[GGA-PBEsol] magnesium gold nitride Mg₃AuN (#221), Cl atom occupying a N lattice site (Cl_N), sublattice concentration 1/8 (remark: doubtful): substitution energy = 1.9 eV
[r²SCAN+rVV10] yttrium scandium oxide Y₃ScO₆ (#148), S atom occupying an O lattice site (S_O) (site 2 of 2), sublattice concentration 1/24: substitution energy = 3.2 eV
[SevenNet-l3i5 (machine-learned potential)] neodymium nickel phosphide NdNi₂P₂ (#139), Ca atom occupying a Nd lattice site (Ca_Nd), sublattice concentration 1/5: substitution energy = 0.6 eV
[vdW-DF] akimotoite (MgSiO3) (R-3), H substituting for O, 1 in 42 (remark: doubtful: it includes the strain energy of another functional's geometry): substitution energy = 7.1 eV
[r²SCAN] antiperovskite tetracobalt nitride, Ir atom occupying a Co lattice site (Ir_Co) (12-fold site), sublattice concentration 1/32: substitution energy = 0.2 eV
[r²SCAN+D3(BJ)-ATM] MgZn₇S₅Se₃ (#8), As atom occupying a S lattice site (As_S) (site 3 of 5), sublattice concentration 1/10: substitution energy = 2.6 eV
[optB88-vdW] titanium palladium nickel germanide TiPdNi₂Ge₂ (#99), As atom occupying a Ge lattice site (As_Ge) (next to 4 Ni, 4 Pd and 1 Ti), sublattice concentration 1/8 (remark: doubtful: it includes the strain energy of another functional's geometry): substitution energy = -0.2 eV
[MACE-MPA-0 (machine-learned potential)] yttrium scandium gallium nitride Y₃Sc₂GaN₆ (#8), P atom occupying a N lattice site (P_N) (next to 2 Ga, 3 Sc and 1 Y), sublattice concentration 1/18: substitution energy = 0.5 eV